We ran GGA-PBEsol on cubic elemental silver (Ag) (Im-3m) (remark: doubtful: two programs disagree under PBEsol) and found that its k (589 nm) is 2.530, its index of refraction n for 193 nm light is 1.144 and its k (193 nm) is 1.047. Experimentally, Ag (Fm-3m) has a refractive index of 10.7 (at 10000 nm). We ran GGA-PBEsol on V4Se3S (Pm) (remark: doubtful: two programs disagree under PBEsol) and found that its k (589 nm) is 3.098. We ran r²SCAN on an antimony atom occupying a phosphorus lattice site (site 3 of 3) in tetragonal Cu3AgCa2P4 (P-4m2) (Sb doping level: 12.5%) (remark: doubtful) and found that its k (589 nm) is 1.164.